Simulation summary

Calculations on SnHg2SiP4 (I-4) with DFT-r2SCAN yield a theoretical direct band gap of 0.78 eV and a theoretical energy gap including spin-orbit interaction of 0.77 eV.
Calculations on n-type carriers in PdNi3Ti2HfAs4 (Pm) with r²SCAN with spin–orbit coupling (remark: The undoped crystal's own electrons and holes change the coefficient by 10 μV/K or more up to 10²¹ per cm³ at 300 K, up to 10²¹ at 600 K and up to 10²¹ at 900 K, and the second set's often at heavier doping and lower temperature too. Those values hang on the overlap, and on giving electrons and holes the same relaxation time. r2SCAN can close a real gap. HSE06 gives these bands no gap) yield a thermoelectric power at 300 K and a carrier density of 1e+18 cm⁻³ of -14 μV/K, a thermoelectric power at 300 K and a carrier density of 1e+19 cm⁻³ of -16 μV/K, a thermoelectric power at 300 K and a carrier density of 1e+20 cm⁻³ of -26 μV/K and a thermoelectric power at 300 K and a carrier density of 1e+21 cm⁻³ of -65 μV/K.
Calculations on Ti3ZnLa2O10 (I-4m2) with DFT-r2SCAN yield a highest polar LO phonon frequency of 842 cm^-1.
Calculations on ordered Sr0.5Ca0.5O (I41/amd) with DFT-r2SCAN yield a Sr phonon band center of 156 cm^-1, a Ca phonon band center of 215 cm^-1 and an O phonon band center of 318 cm^-1.